* C4H3N3 (Pc), at 1.5 GPa: rVV10 (remark: without LO-TO splitting) highest zone-center phonon 3200 cm⁻¹
* Pt3Se10SnZr (P3m1), +0.8% biaxial strain in the (0001) plane: r²SCAN+D3(BJ) strain normal to the (0001) plane -1.055 %